Simulation summary

An O atom (bonded to 3 In and 1 Zn; 3.17 Å from the defect) at an O vacancy holding two H (charge 0; as two H on metals; the missing O was bonded to 3 In and 1 Zn; nearest metals In at 2.1 Å, Zn at 2.1 Å, In at 2.2 Å, In at 2.6 Å and Zn at 2.9 Å) in amorphous In-Zn oxide (In:Zn = 1:3) was studied in r2SCAN (remark: not checked against measurements; a learned potential made the glass; with the core hole its sign may differ), where its O 1s BE shift (initial state only) vs. mean O BE of the defect-free film equals -0.15 eV and its initial-state O 1s core-level binding energy shift relative to the same atom in the defect-free structure equals -0.06 eV.
Within r2SCAN-D4//ωB97X-D3(BJ), the gas-phase reaction Hf(N(CH3)2)3Cp + cyclo[CH2SiH2CH2SiH2] → Hf(CH2SiH2CH2SiH2N(CH3)2)(N(CH3)2)2Cp (second reactant: a molecular model of a carbosilane ring of two Si; surface modeled: a low-k organosilicate) (remark: not checked against measurements; another of the model's groups binds in the highest saddle, which may lie too low) is found to have an enthalpy of the singlet transition state relative to the separated reactants at 298 K of 53.4 kJ mol⁻¹.
Within r2SCAN-D4//ωB97X-D3(BJ), the gas-phase electron-impact dissociative ionization SbCl2(SH) + e⁻ → SH⁺ + SbCl2 + 2e⁻ (remark: not checked against measurements) is found to have a thermochemical threshold Eth(0 K) of 12.91 eV.
One HCl molecule in porous organosilicate glass (SiCOH) with a CH3:Si ratio of 2:3 (Si27C18O45H54 model) (one amorphous cell, at the diffusion path's bottleneck, nearest atom 2.63 Å from its center in the gas-free matrix, minimum penetrant–matrix distance H–O 2.56 Å) was studied in rev-vdW-DF2 on r2SCAN+rVV10 geometries (remark: not checked against measurements; the glass is a bond-switching model; a lower path may be missing), where its gas permeation barrier, taken as the maximum insertion energy along the easiest path through the glass with respect to the free gas equals -0.17 eV and its diffusion barrier (highest point on the lowest-barrier path through the glass, relative to the lowest-energy site) equals 0.21 eV.
Within LC-ωPBE-D3(BJ)/SMD//B3LYP-D4, Si-N bond breaking by HF(aq) plus H3O⁺(aq) in SiCN modeled as a Si(NH2)3-N(CH3)SiH3 cluster (3 additional explicit water molecules, 1 M preassociated etchant, alternative associative pathway, not the lowest path found) (remark: this method missed its lab check; ωB97M-V's Si-N barriers are far below those from measured etch rates) is found to have a maximum Gibbs energy rise from the reactants or any minimum to a later transition state at 25 °C of 45.5 kJ mol⁻¹.
the reaction CH2* → CH* + H* on Mo/Si-terminated tetragonal MoSi2(110) was studied in optB88-vdW//rev-vdW-DF2 (remark: the same calculation in rev-vdW-DF2 missed its lab check), where its activation energy from the adsorbed reactant equals 0.18 eV.
Within DD-PBE0 on HSE06 geometries, H in an interstitial position complexed with O in an interstitial position in c-Si (charge 0, spin 1/2, about Cs symmetry, nucleus: Si with 1 H at 1.72 Å and 3 Si at 2.32 Å, with the most spin) (remark: this charge is never the stable one; probably depends on the cell's size) is found to have a site spin magnetisation (Voronoi-cell integration) of 0.176 electrons.
Within PBE0-D3(BJ) on r2SCAN+rVV10 geometries, the reaction Si-N + HCl → Si-Cl + H-N of one molecule with one Si-N bond in Si3N4 in the amorphous state (on average for 3 bonds taken as representative) (remark: the same calculation in r2SCAN+rVV10 missed its lab check on reaction energies; a learned potential made the glass; many such bonds gave no path; at some sites the attacked bond doesn't fully break) is found to have a net reaction energy E_rxn (reference: molecule in vacuum and empty glass matrix, negative values favorable) of 1.72 eV.
Randomly distributed Al vacancies in CuAl (C2/m) (6.0 defects per 100 lattice sites, i.e. 12% of the Al sublattice) was studied in r2SCAN on PBEsol geometries, where its approx. Al share of PDOS(EF) equals 24 % and its approx. Cu share of PDOS(EF) equals 76 %.
Within r2SCAN, a free-standing 0.7 nm thick (110) film of Ta (Im-3m) (3 atomic layers) is found to have a density of states at the Fermi level of 1.28 states/(eV atom).
the gas-phase dissociation Zr(MeCp)2⁺ → Zr(MeCp) + MeCp⁺ was studied in ωB97M-V//ωB97X-D3(BJ) (remark: not checked against measurements; a ground state's spin is unsure), where its ΔE of dissociation at 0 K equals 7.87 eV.
A Ga atom (neighbours O at 1.85, 1.85 and 1.87 Å; H at 1.61 Å; nearest metal Zn at 2.93 Å; 1.61 Å from the defect) at an O vacancy holding one H (charge -1; as H on metal; the missing O was bonded to 1 Ga and 2 Zn; nearest metals Ga at 1.7 Å, Zn at 1.9 Å, Zn at 2.1 Å, Ga at 3.2 Å and Ga at 3.6 Å) in InGaZnO4 in the amorphous state was studied in r2SCAN (remark: such values missed their lab check; a learned potential made the glass; it may ionize in a larger cell; metals trap two of the electrons, and in HSE06 such forms are almost never as stable as charge +1), where its ⁷¹Ga QCC (C_Q) equals -8.5 MHz and its asymmetry parameter η of the electric field gradient tensor equals 0.58.